According to vdW-DF, In4SiS4 (Cc) has a computed electronic band gap of 0.81 eV.
At the rev-vdW-DF2 level, Pt2Ta2HfS10 (C2/m) (+4.5% biaxial strain parallel to (001), zero out-of-plane strain) shows a computed electronic band gap of 0.00 eV.
According to HSE06, LaY3Hf4O14 (R-3m) (-1.5% biaxial strain in the (0001) plane, other dimensions held) has a computed electronic band gap of 5.18 eV.
According to DSH, Cs2ZrI3Cl3 (Fmm2) has a computed electronic band gap of 4.34 eV.
According to WC, CrTiHf4 (Amm2) has a computed electronic band gap of 0.00 eV.
When unstrained MoTe2 (phase not stated) is measured, the band gap is 1.0 eV (layer-type structure). According to rSCAN, molybdenum ditelluride (MoTe2) (P63mc) (keeping the TiTe2 lattice) (remark: doubtful: the gap is so narrow that the bands may be crossed or inverted) has a computed electronic band gap of 0.05 eV.
According to HSE06, GaHg2CuS4 (I-42m) has a computed electronic band gap of 1.14 eV.
Experiment gives unstrained SnPbS2 (Pnma) an optical gap of 1.05 eV. At the r2SCAN level, SnPbS2 (Amm2) ((001) in-plane biaxial strain of +2%) (remark: doubtful: the k-points may have missed a band edge, or a crossing of bands) shows a computed electronic band gap of 1.15 eV.